First-principles data

LAK predicts that monoclinic tungsten diphosphide (under +3.6% shear between [100] and [010]) has a density of electronic states g(E) within roughly 0.2 eV on either side of the Fermi level of 0.261 states/eV per atom.
HSEsol gives BaMgAu intermetallic (P4/nmm) a density of electronic states g(E) within roughly 0.2 eV on either side of the Fermi level of 0.668 states/eV per atom.
HSE06 predicts that CaNi4GeP2 (P4/mmm) has a density of electronic states g(E) within roughly 0.2 eV on either side of the Fermi level of 0.379 states/eV per atom.
OFR2 gives the rhodium germanide Rh2Ge (P-62m) a density of electronic states g(E) within roughly 0.2 eV on either side of the Fermi level of 0.867 states/eV per atom.
r2SCAN+SOC gives NiIr3 intermetallic (Pm-3m) (remark: doubtful) a density of electronic states g(E) within roughly 0.2 eV on either side of the Fermi level of 0.928 states/eV per atom.
MS2 predicts that TaIrTiAl intermetallic (F-43m) (remark: not the ground state) has a density of electronic states g(E) within roughly 0.2 eV on either side of the Fermi level of 0.438 states/eV per atom, an average electron speed at the Fermi level of 2.486 10⁵ m/s, a spin polarization near EF of 1.74 % and a largest on-site spin moment of 1.659 μB.
HSE12s predicts that the gallium tin telluride Ga2SnTe4 (C2/m) (remark: doubtful: this method may have relaxed the cell to another structure than the given one) has a density of electronic states g(E) within roughly 0.2 eV on either side of the Fermi level of 0.092 states/eV per atom.
vdW-DF2 gives Hf2PdAg intermetallic (Fm-3m) a density of electronic states g(E) within roughly 0.2 eV on either side of the Fermi level of 1.241 states/eV per atom and an average electron speed at the Fermi level of 3.362 10⁵ m/s.